Compound	Case	Theory	Remark	Result
transfer of one bromine atom from ScBr<sub>3</sub>* to the surface, leaving ScBr<sub>2</sub>*, on Al/Sc-terminated Al<sub>3</sub>Sc(111) at an initial coverage of 16.4 Al* per nm²	A = 1.16 nm²	r²SCAN+rVV10//rev-vdW-DF2	the same calculation in rev-vdW-DF2 missed its lab check on clean surfaces' barriers; the surface itself rearranges; the barrier may be too high, as the path starts above the reactants' lowest state	intrinsic activation energy of the surface step, from the adsorbed reactant 0.83 eV
NiSi(010) surface step SiF2I2(ad) → SiFI2(ad) + F(ad) (Ni/Si-terminated, cell edges b < a < c)	-	rev-vdW-DF2	this method missed its lab check; the path may rise further; only an estimate, as no saddle converged	intrinsic activation energy of the surface step, from the adsorbed reactant 0.18 eV; transition-state level on the energy profile, with the gas-phase reactant as zero -0.46 eV
the reaction CHCHN* → C2H2* + N* on Al-terminated Ni2Al3(10-11)	-	RPBE//rev-vdW-DF2	the surface itself rearranges; a much lower path may exist	intrinsic activation energy of the surface step, from the adsorbed reactant 1.26 eV
the reaction Rh(cod)* → Rh(cyclo[CCH2CH2CHCHCH2CH2CH])* + H* on Rh(100)	cod: 1,5-cyclooctadiene	r²SCAN+rVV10//rev-vdW-DF2	the same calculation in rev-vdW-DF2 missed its lab check	intrinsic activation energy of the surface step, from the adsorbed reactant 0.24 eV
N<sub>2</sub>H<sub>4</sub>(ad) → 2 NH<sub>2</sub>(ad) on Ru(10-15) (NH precoverage: 8.9 nm⁻²)	A = 1.35 nm²	optB88-vdW//rev-vdW-DF2	the same calculation in rev-vdW-DF2 missed its lab check on clean surfaces' barriers; the layer rearranges into a higher form than its reference, and a lower one may exist	intrinsic activation energy of the surface step, from the adsorbed reactant 0.60 eV; reverse E<sub>a</sub> relative to isolated adsorbed products 2.73 eV; coverage-induced shift of the transition-state energy from its clean-surface value, both relative to the gas phase 1.30 eV
elementary step Al(CH<sub>3</sub>)<sub>3</sub>Cl* → Al(CH<sub>3</sub>)<sub>3</sub>* + Cl* on the Al/Cu-terminated η2-CuAl(001) surface, with cell axes ordered b < c < a	-	rev-vdW-DF2	this method missed its lab check; the saddle has no imaginary mode on a rigid slab; an earlier saddle may be higher	intrinsic activation energy of the surface step, from the adsorbed reactant 0.10 eV
CH<sub>3</sub>OH* dissociation to CH<sub>3</sub>O* + H* on CO/Ir(211) with 9.1 CO species/nm²	A = 1.09 nm²	r²SCAN+rVV10//rev-vdW-DF2	the same calculation in rev-vdW-DF2 missed its lab check on clean surfaces' barriers	intrinsic activation energy of the surface step, from the adsorbed reactant 0.86 eV; reverse E<sub>a</sub> relative to isolated adsorbed products 0.48 eV; coverage-induced shift of the transition-state energy from its clean-surface value, both relative to the gas phase 0.48 eV
the reaction CH2CH* → CH2* + CH* on Si-terminated HfSi(210) (axes b < c < a)	-	optB88-vdW//rev-vdW-DF2	the same calculation in rev-vdW-DF2 missed its lab check	intrinsic activation energy of the surface step, from the adsorbed reactant 1.62 eV
the reaction chd* → cyclo[CH2CHCHCHCHCH]* + H* on Mo(110) precovered with 2.3 acac per nm²	1.75 nm² cell, acac: acetylacetonate, chd: 1,3-cyclohexadiene	rev-vdW-DF2	this method missed its lab check on clean surfaces' barriers; the layer has a lower arrangement that the search missed	intrinsic activation energy of the surface step, from the adsorbed reactant 0.24 eV
reaction Hf(HN(CH3)2)(N(CH3)2)2(NH2)(Cp)* → Hf(N(CH3)2)2(NH2)(Cp)* + HN(CH3)2* on Hf/N-terminated HfN(100)	-	r²SCAN+rVV10//rev-vdW-DF2	the same calculation in rev-vdW-DF2 missed its lab check; only an estimate, as no saddle converged	intrinsic activation energy of the surface step, from the adsorbed reactant 0.32 eV
reaction Al(Cp)* → Al* + (Cp)* on Al/Ru-terminated RuAl(110)	-	r²SCAN+rVV10//rev-vdW-DF2	the same calculation in rev-vdW-DF2 missed its lab check; an adsorbate's ring lies on the surface, and has nearly left its metal; the slab's lower magnetic state isn't used	intrinsic activation energy of the surface step, from the adsorbed reactant 0.32 eV
Al(C<sub>2</sub>H<sub>5</sub>)* → Al* + C<sub>2</sub>H<sub>5</sub>* on the Al-terminated NiAl(100) surface	-	optB88-vdW//rev-vdW-DF2	the same calculation in rev-vdW-DF2 missed its lab check; the barrier may be too low, as DFT didn't follow the whole path	intrinsic activation energy of the surface step, from the adsorbed reactant 0.71 eV